First-principles data

With r²SCAN, we obtain for Ti2NbIr (#131) a Ti 3d projected DOS at the Fermi level (states/eV per Ti atom) of 0.79, a Nb 4d projected DOS at the Fermi level (states/eV per Nb atom) of 0.57 and an Ir 5d projected DOS at the Fermi level (states/eV per Ir atom) of 0.30. With r²SCAN, we obtain for Mg8RhPd2 (C2/m) an electric field gradient Vzz at Rh of -2.16 ×10²¹ V/m², an EFG asymmetry parameter η at the Rh site of 0.40, an electric field gradient Vzz at Pd of 2.28 ×10²¹ V/m², an EFG asymmetry parameter η at the Pd site of 0.39, an absolute value of eQV_zz/h at the palladium nucleus of 36.4 MHz and a position of the highest-frequency peak in the palladium NQR spectrum of 10.6 MHz. Calculations on Pd2PtAl3 (#123) with r²SCAN yield a ρλ along the worst axis of 11.3 ×10⁻¹⁶ Ω m². With r²SCAN, we obtain for TiW6Cr (#123) a ρλ along the worst axis of 12.6 ×10⁻¹⁶ Ω m². Calculations on Ag2AsO4 (#70) with r²SCAN yield a number of 2p electrons per oxygen atom in filled states of 5.0 and a centroid of the occupied O 2p PDOS (EF = 0) of -3.79 eV. Calculations on V2O3 (C2/c) with HSE yield a magnitude of the largest V magnetic moment within atomic spheres of 1.48 μ_B. Experimentally, it has an ordered moment of 1.2 μB (monoclinic, for V, antiferromagnetic phase). With r²SCAN, we obtain for MnNiSb4 (#10) a ΔHf of -0.14 eV atom⁻¹. With r²SCAN, we obtain for PdAu3Sn6 (#156) a DOS at EF with SOC of 0.37 per eV per atom. With r²SCAN, we obtain for HfZrTiPd4P4 (#6) a ρλ along the worst axis of 254 ×10⁻¹⁶ Ω m². Calculations on La4CoN (#12) with r2SCAN+rVV10 yield a La 5d projected DOS at the Fermi level (states/eV per La atom) of 0.73, a La 4f projected DOS at the Fermi level (states/eV per La atom) of 0.074, a Co 3d projected DOS at the Fermi level (states/eV per Co atom) of 0.37 and a N 2p projected DOS at the Fermi level (states/eV per N atom) of 0.098. With r²SCAN, we obtain for BaRhIn5 (#123) a shear modulus G of 34.0 GPa, a Young's modulus of 84.2 GPa, a Poisson's ratio ν of 0.24, a calculated density of 7.45 g/cm^3, a bulk modulus of 53.9 GPa and an A^U of 0.02. With r2SCAN+rVV10, we obtain for SrCaSnCl6 (P42nm) an average Bader volume per Sr atom of 19.0 Å^3, an average Bader volume per Ca atom of 13.3 Å^3, an average Bader volume per Sn atom of 22.6 Å^3 and an average Bader volume per Cl atom of 36.5 Å^3.